Computed values

Task: estimate the HISS result for a C dangling bond (backed by three Si) near the interface of nitrided SiO2 on 4H-SiC(11-20) (0.7 Å into the 4H-SiC from interface 2, total charge 0, reaction: C• + H2 → C-H + H) (remark: one path at one site in one model; the same calculation in HSE06 missed its lab check).
Answer: energy of the initial state relative to the neutral dangling bond alone and H2 in the gas 0.03 eV, energy of the transition state relative to the neutral dangling bond alone and H2 in the gas 0.68 eV, energy of the final state relative to the neutral dangling bond alone and H2 in the gas 0.08 eV and reaction energy from separated reactants to separated products 0.05 eV

Task: estimate the r2SCAN+rVV10 result for a Si dangling bond (backed by three O) near the interface of nitrided SiO2 on Si0.75Ge0.25(110) strained to Si (6.1 Å into the amorphous SiO2 from interface 1, total charge 0, reaction: Si• + H2 → Si-H + H) (remark: one path at one site in one model; the same calculation in HSE06 missed its lab check).
Answer: energy of the initial state relative to the neutral dangling bond alone and H2 in the gas -0.11 eV, energy of the transition state relative to the neutral dangling bond alone and H2 in the gas 0.35 eV, energy of the final state relative to the neutral dangling bond alone and H2 in the gas 0.28 eV and reaction energy from separated reactants to separated products 0.43 eV

Q: What does r2SCAN meta-GGA give for a Si dangling bond (backed by three O) near the interface of SiO2 on Si(110) (model 2) (3.5 Å into the amorphous SiO2 from interface 1, total charge 0, reaction: Si• + H2 → Si-H + H) (remark: one path at one site in one model; the same calculation in HSE06 missed its lab check)?
A: The energy of the initial state relative to the neutral dangling bond alone and H2 in the gas is 0.06 eV, the energy of the transition state relative to the neutral dangling bond alone and H2 in the gas is 0.70 eV, the energy of the final state relative to the neutral dangling bond alone and H2 in the gas is 0.50 eV and the reaction energy from separated reactants to separated products is 0.56 eV.